According to rVV10, Hf2WSb (space group P4/mmm) has a density of states within about 0.2 eV of the Fermi level of 0.743 states/eV per atom and a mean Fermi velocity of 3.971 10⁵ m/s.
According to r2SCAN, LaMoN$_{3}$ (space group Ama2, no. 40) has a volume of 16 Å³/atom.
According to PBEsol, CsPtH$_{2}$ (space group Cmcm, no. 63) (on the lattice of FrPtH2) (remark: doubtful: the k-mesh, or the interpolation on it, may be too coarse) has a density of states within about 0.2 eV of the Fermi level of 0.160 states/eV per atom.
At the LDA level, ScZr$_{3}$O (space group Pm-3m, no. 221) shows an energy of formation of -1.3 eV/atom.